formula & case & theory & remark & log10 of the equilibrium fractional coverage by the intact molecule, ignoring reactions (250 °C) \\
\hline
clean (110) surface of tungsten & Mo(CO)6 adsorbed on a full inhibitor layer of pyrrole (bound by pyrrole → C4H4N* + ½ H2; 4.7 per nm²), 1.48 nm² cell, gas at 10 Pa & transition-state theory on rev-vdW-DF2//r2SCAN+rVV10 & not checked against measurements; with estimated vibrations & -8.0 \\
methylated amorphous SiO2 (a model of SiOCH), with 2.8 Si-CH3 and 1.4 OH per nm², carrying the product of Ru(chd)(CO)3 → Ru(chd)(CO)2* + CO & H2 adsorbed, 1.45 nm² cell, gas at 10 Pa & transition-state theory on rev-vdW-DF2//r2SCAN+rVV10 & not checked against measurements; one patch of a glass that a learned potential made; the slab may have a lower form & -7.0 \\
bare Ru(0001) & tricarbonyl(trimethylenemethane)ruthenium adsorbed on a full inhibitor layer of pentanenitrile (bound by BuCN → C5H8N* + ½ H2; 2.5 per nm²), 1.57 nm² cell, gas at 10 Pa & transition-state theory on r2SCAN+rVV10 & not checked against measurements; with estimated vibrations & -7.5 \\
amorphous Si3N4 film surface with NH2 and NH site densities of 4.3 and 4.3 nm⁻², respectively & (cyclopentadienyl)tris(dimethylamido)hafnium adsorbed on a full inhibitor layer of CF3COOH (bound by CF3COOH + NH2* → C2O2F3* + NH3; 3.4 per nm²), less one molecule per cell,, 1.16 nm² cell, gas at 10 Pa & transition-state theory on r2SCAN+rVV10 & not checked against measurements; one patch of a glass that a learned potential made; the slab has a lower form; with estimated vibrations & -6.2 \\